First-principles data

RbCdGaBr₆ [P312] was studied in r²SCAN, where its mean atomic volume equals 35 Å3/atom. Li₂Nb₂Se₃O [P3m1] was studied in GGA-PBEsol (remark: without LO-TO splitting), where its highest-frequency Γ mode without LO–TO splitting equals 481 cm^-1. CrAl2 [P6/mmm] was studied in HISS (remark: doubtful: the run may have ended in a false, metastable or unconverged electronic or spin state; without LO-TO splitting), where its highest-frequency Γ mode without LO–TO splitting equals 329 cm^-1. SrMg₅N₂Sb₂ [I4/mmm] was studied in PET-OMat-S+D3(BJ) (machine-learned potential), where its shear modulus (VRH average) equals 52.64 GPa, its E_Hill equals 128.2 GPa, its highest Γ-point phonon frequency of the simulation cell equals 494.8 cm^-1, its Poisson's ratio νH in the Hill approximation equals 0.217, its longitudinal wave velocity of the polycrystalline aggregate equals 5.729 km s⁻¹ and its transverse acoustic velocity vT in polycrystalline form equals 3.443 km s⁻¹.